DFT results

crystal, symmetry, case, functional, remark, result
W₃MoCu₂Al₁₀ intermetallic, No. 123, "(001) biaxial strain, ε = +0.5%", DFT-r2SCAN, -, "energy relative to the unstrained cell 0.843 meV/atom; mean in-plane stress, positive in tension 1.922 GPa"
YNiSb, F-43m, "+1.6% biaxial strain in the (001) plane, other dimensions held", PET-MAD-S 1.6 (machine-learned potential), -, "energy relative to the unstrained cell 7.486 meV/atom; mean in-plane stress, positive in tension 3.376 GPa"
monoclinic nickel tungstate, -, "+4.5% strain along [010], no Poisson relaxation", PET-OMat-S (machine-learned potential), -, "energy relative to the unstrained cell 15.50 meV/atom; uniaxial stress, positive in tension 9.315 GPa"
Cd5Hg2STe6, Cm, "+2.4% biaxial strain in the (001) plane, other dimensions held", Stillinger-Weber (force field), -, "energy relative to the unstrained cell 11.52 meV/atom; mean in-plane stress, positive in tension 2.272 GPa"
Al₅As₅GaSb, No. 25, under +4.5% shear between [100] and [010], GFN1-xTB (tight binding), -, energy relative to the unstrained cell 2.554 meV/atom; shear stress 0.801 GPa
rock-salt cerium nitride, -, "(111) biaxial strain, ε = +0.5%", MACE-MPA-0 (machine-learned potential), -, "energy relative to the unstrained cell 0.681 meV/atom; mean in-plane stress, positive in tension 1.357 GPa"
Sn6GeSi5, P3m1, +1.5% biaxial strain in the (11-20) plane, DFT-PBEsol, -, "energy relative to the unstrained cell 3.405 meV/atom; mean in-plane stress, positive in tension 1.658 GPa"
scheelite-type strontium tungstate, -, under +4.5% shear between [001] and [100], DFT-PBEsol, -, energy relative to the unstrained cell 2.848 meV/atom; shear stress 1.367 GPa
alpha-tantalum, -, under +1.12% shear between [001] and [110], EAM (force field), -, energy relative to the unstrained cell 0.612 meV/atom; shear stress 0.976 GPa
2H-tungsten disulfide, -, under +1.2% shear between [112̄0] and [11̄00], PET-OMat-S+D3(BJ) (machine-learned potential), -, energy relative to the unstrained cell 0.761 meV/atom; shear stress 1.131 GPa
BiCu₆SbSe₈, No. 38, "(001) biaxial strain, ε = +1.2%", DFT-PBEsol, -, "energy relative to the unstrained cell 1.027 meV/atom; mean in-plane stress, positive in tension 0.596 GPa"
CuAl2-type AgIn₂, -, "+1.5% strain along [001], no Poisson relaxation", DFT-r2SCAN, "doubtful: the k-mesh, or the interpolation on it, may be too coarse", "energy relative to the unstrained cell 1.363 meV/atom; uniaxial stress, positive in tension 1.316 GPa"
AlB5N6, P3m1, "-3.6% biaxial strain in the (10-10) plane, other dimensions held", DFT-PBEsol, -, "energy relative to the unstrained cell 55.29 meV/atom; mean in-plane stress, positive in tension -38.78 GPa"
Hg₄Mg₃Se₂Te₅, No. 160, uniaxially strained by +0.8% along [0001], DFT-r2SCAN, -, "energy relative to the unstrained cell 0.342 meV/atom; uniaxial stress, positive in tension 0.433 GPa"
GeNbO₄, No. 65, "(001) biaxial strain, ε = -1%", PET-OMAD-S (machine-learned potential), -, "energy relative to the unstrained cell 2.928 meV/atom; mean in-plane stress, positive in tension -4.516 GPa"
CoPt₂ intermetallic, No. 139, "(001) biaxial strain, ε = +1%", DFT-PBEsol, doubtful, energy relative to the unstrained cell 3.422 meV/atom
Ba2UZnO6, Fm-3m, +3% biaxial strain in the (001) plane, DFT-PBEsol, -, "energy relative to the unstrained cell 11.66 meV/atom; mean in-plane stress, positive in tension 3.984 GPa"
La₄Pd₃Rh intermetallic, No. 2, "(001) biaxial strain, ε = +1%", MACE-MPA-0 (machine-learned potential), -, "energy relative to the unstrained cell 1.133 meV/atom; mean in-plane stress, positive in tension 0.712 GPa"
Sc₅Ag₄Zn intermetallic, No. 123, uniaxially strained by -1.5% along [110], DFT-r2SCAN, doubtful, energy relative to the unstrained cell 1.125 meV/atom
Al₃Mo₂Cu intermetallic, No. 123, "(001) biaxial strain, ε = -1%", PET-OMAD-S (machine-learned potential), -, "energy relative to the unstrained cell 2.080 meV/atom; mean in-plane stress, positive in tension -2.246 GPa"
In₄N₃P, No. 8, +2.4% biaxial (001) strain at constant perpendicular cell length, GFN1-xTB (tight binding), -, "energy relative to the unstrained cell 10.94 meV/atom; mean in-plane stress, positive in tension 3.533 GPa"
W, Im-3m, -0.75% uniaxial strain along [111], EAM (force field), -, "energy relative to the unstrained cell 1.174 meV/atom; uniaxial stress, positive in tension -3.309 GPa"
Co₂Pd₂Ni₃ intermetallic, No. 8, under +3% shear between [010] and [100], EAM (force field), -, energy relative to the unstrained cell 2.945 meV/atom; shear stress 2.565 GPa
molybdenum tungsten telluride (Mo₃WTe₈), No. 44, uniaxially strained by -2.4% along [100], r2SCAN+rVV10, doubtful: two programs disagree under rev-vdW-DF2, energy relative to the unstrained cell 6.234 meV/atom
sodium barium tantalum oxide (NaBa₄Ta₃O₁₂), No. 229, under +3% shear between [110] and [001], DFT-r2SCAN, -, energy relative to the unstrained cell 3.355 meV/atom; shear stress 2.524 GPa
lanthanum yttrium oxide (LaY₂O₄), No. 63, "(001) biaxial strain, ε = +0.75%", DFT-r2SCAN, -, "energy relative to the unstrained cell 1.399 meV/atom; mean in-plane stress, positive in tension 2.043 GPa"
Cd₂S₂TeZn, No. 156, uniaxially strained by -0.75% along [11̄00], Stillinger-Weber (force field), -, "energy relative to the unstrained cell 0.416 meV/atom; uniaxial stress, positive in tension -0.701 GPa"
zirconium palladium silicide (ZrPdSi), No. 62, +4.5% biaxial (001) strain at constant perpendicular cell length, r2SCAN+D3(BJ), -, "energy relative to the unstrained cell 73.59 meV/atom; mean in-plane stress, positive in tension 14.48 GPa"
CGeLaZn₂, No. 63, "(001) biaxial strain, ε = +0.8%", PET-MAD-S 1.6 (machine-learned potential), -, "energy relative to the unstrained cell 0.964 meV/atom; mean in-plane stress, positive in tension 1.114 GPa"
FePt3Ni8, P2/m, -3% biaxial strain in the (100) plane, SevenNet-l3i5 (machine-learned potential), -, "energy relative to the unstrained cell 20.63 meV/atom; mean in-plane stress, positive in tension -9.205 GPa"
Fe₄Ge₃Si₃, No. 21, uniaxially strained by +0.75% along [001], CHGNet 0.3.0+D3(BJ) (machine-learned potential), -, "energy relative to the unstrained cell 0.273 meV/atom; uniaxial stress, positive in tension 0.911 GPa"
cadmium mercury telluride (CdHg₃Te₄), No. 121, "(100) biaxial strain, ε = +2%", vdW-DF3-opt1, -, "energy relative to the unstrained cell 2.730 meV/atom; mean in-plane stress, positive in tension 0.635 GPa"